Calculated properties

- Ni6In2N (Fm-3m): DFT-LDA electronic density of states near the Fermi level (within about 0.4 eV) 0.631 states/eV per atom
- TaNbN2 (P-3m1): rSCAN electronic density of states near the Fermi level (within about 0.4 eV) 0.277 states/eV per atom
- GeSi3C3Sn (P1): r2SCAN meta-GGA electronic density of states near the Fermi level (within about 0.4 eV) 0.124 states/eV per atom
- Ti3NbMn4 (Pmmm): HSE06 hybrid DFT electronic density of states near the Fermi level (within about 0.4 eV) 0.837 states/eV per atom
- MgScGa (P31m), Si substituting for Ga (next to 6 Mg and 3 Sc), 1 in 9: r2SCAN meta-GGA electronic density of states near the Fermi level (within about 0.4 eV) 0.490 states/eV per atom
- Mg4PtSi2 (R-3m): GGA-PBEsol electronic density of states near the Fermi level (within about 0.4 eV) 0.348 states/eV per atom
- Sc6BSe5 (C2/m), Br substituting for Se (site 3 of 3), 1 in 15: GGA-PBEsol electronic density of states near the Fermi level (within about 0.4 eV) 0.440 states/eV per atom
- Hf5ZrVN7 (R3m), O at the N position (site 6 of 7), 4.76% O substitution: r2SCAN+D3(BJ)-ATM electronic density of states near the Fermi level (within about 0.4 eV) 0.358 states/eV per atom, spin polarisation near the Fermi level 21.54 %, net μ_spin per cell 6.121 μ_B, maximum local spin moment 1.819 μ_B
- Zr3Ta2WC6 (P1), neutral Zr vacancy (site 2 of 3), 36-atom cell: GGA-PBEsol electronic density of states near the Fermi level (within about 0.4 eV) 0.269 states/eV per atom
- Sr2CaTaO6 (P21/c), La substituting for Ca, 1 in 4: GGA-PBEsol electronic density of states near the Fermi level (within about 0.4 eV) 0.883 states/eV per atom
- ZnV2O4 (P3m1), neutral O vacancy (site 5 of 12), 42-atom supercell: GGA-PBEsol electronic density of states near the Fermi level (within about 0.4 eV) 0.482 states/eV per atom, spin polarisation near the Fermi level 38.54 %, net μ_spin per cell 14.28 μ_B, maximum local spin moment 1.577 μ_B
- Ti2CoNi (Amm2): HSE06 hybrid DFT electronic density of states near the Fermi level (within about 0.4 eV) 0.482 states/eV per atom